RPBE run on Sn impurity at the (101̄2) symmetric tilt boundary with [12̄10] tilt axis in hexagonal close-packed Ru, 1 solute atom per 0.69 nm² (remark: the same calculation in r2SCAN missed its lab check) finished: segregation energy from a substitutional site in bulk Ru (negative if bound) (most stable site) = -0.50 eV